Computed values

formula & symmetry & case & theory & result \\
\hline
orthorhombic HfZr$_3$NbN$_5$(010) surface & No. 44 & film thickness 6.8 Å & DFT (LDA) & WF 2.75 eV \\
trigonal Mg$_6$Rh$_2$Pt & No. 164 & - & DFT (LDA) & average DOS within approximately ±0.4 eV of the Fermi level 0.337 states/eV per atom \\
monoclinic Ni$_2$ZnSn$_4$ & No. 12 & - & PBEsol+DMFT & largest long-lived d-shell local moment in the paramagnetic state 0.037 Bohr magnetons; largest unscreened (instantaneous) d-shell local moment 0.942 Bohr magnetons; quasi-particle mass in units of the bare band mass 1.091 \\
monoclinic MnAsSe$_4$ & No. 12 & isolated sheet, 2L & rVV10 & magnetic moment 0.38 μB/atom \\
tetragonal Ta$_3$Pd$_2$ & No. 139 & neutral missing Ta atom (v$_\text{Ta}$) (next to 5 Pd and 9 Ta), 25 atoms per supercell & DFT-HSE06 & average DOS within approximately ±0.4 eV of the Fermi level 0.591 states/eV per atom \\
Fe2Al & I4/mmm & - & SevenNet-l3i5 (machine-learned potential) & ΔE$_f$ -0.31 eV/atom \\
orthorhombic HfTi$_2$GeO$_8$(001) surface & No. 71 & film thickness 9.8 Å & DFT-PBEsol & ionisation energy 7.09 eV \\
Pt4Ag & I4/m & (101) surface, 9.9 Å film & EAM (force field) & surface energy 2.47 J/m² \\
monoclinic LaNiAl & No. 14 & Sn replacing Al (Sn$_\text{Al}$), substitution level 1/8 & PET-OMat-S (machine-learned potential) & substitutional energy -0.32 eV \\
tetragonal BaCuGe$_3$ & No. 107 & - & PBEsol+SOC & average DOS within approximately ±0.2 eV of the Fermi level 0.228 states/eV per atom \\
triclinic ordered In$_{0.5}$Ga$_{0.5}$P$_{0.875}$As$_{0.125}$ & No. 1 & - & optPBE-vdW & calculated max. energy gap near E$_F$ 0.611 eV; calculated HOMO-LUMO gap 0.611 eV \\
LiNbO2 & R3m & (11-20) surface, 7.2 Å film & r2SCAN+D3(BJ) & surface energy 2.81 J/m² \\